Simulation summary

r2SCAN+rVV10 predicts that (ethylcyclopentadienyl)(pyrrolyl)ruthenium adsorbed on a full inhibitor layer of acetic acid (bound by AcOH + OH* → C2H3O2* + H2O; 3.4 per nm²) on a-SiO2 with a surface OH coverage of 4.1 per nm² (1.45 nm² surface unit cell) (remark: not checked against measurements; one patch of a glass that a learned potential made; the slab has a lower form) has an adsorption energy of the intact molecule, negative when bound of -0.75 eV.